Computed values

r²SCAN run on TmNi3In2 (R3m) finished: ρ = 9.93 g/cm^3, energy above the convex hull of competing phases = 77 meV atom⁻¹, electronic DOS g(EF) = 0.57 per eV per atom
r²SCAN run on Ba8Au3 (R-3m) finished: ρ = 4.74 g/cm^3, E_coh = 2.87 eV atom⁻¹
r²SCAN run on CoLuSi2 (Cmcm, no. 63) finished: ρ = 8.03 g/cm^3, E_coh = 5.26 eV atom⁻¹, electronic DOS g(EF) = 0.285 per eV per atom
PBE run on AlN3Ti4 MAX phase finished: ρ = 4.75 g/cm^3, energy above the convex hull of competing phases = -24 meV atom⁻¹, E_coh = 6.52 eV atom⁻¹, electronic DOS g(EF) = 0.16 per eV per atom; vs measured: density 4.76 g/cm³
r²SCAN run on BF4IMg (Cm, no. 8) finished: ρ = 3.29 g/cm^3, E_coh = 4.59 eV atom⁻¹
r²SCAN run on Ga4Mn6Pt9 (C2/m, no. 12) finished: ρ = 13.57 g/cm^3, energy above the convex hull of competing phases = 36 meV atom⁻¹, E_coh = 5.00 eV atom⁻¹, electronic DOS g(EF) = 0.24 per eV per atom
LAK run on Be2P2Sr (I4/mmm, no. 139) finished: ρ = 3.27 g/cm^3, energy above the convex hull of competing phases = -122 meV atom⁻¹
r²SCAN run on CuNbO3 (R3c, no. 161) finished: ρ = 6.12 g/cm^3, energy above the convex hull of competing phases = 77 meV atom⁻¹, E_coh = 5.87 eV atom⁻¹